First-principles data

At the r2SCAN level, monoclinic Al3 As3 Ga1 In2 P3 (space group #8) (remark: doubtful: it includes the strain energy of another functional's geometry) shows an energy of mixing from GaAlPAs and InAlPAs in the R3m structure of -1.948 meV/atom.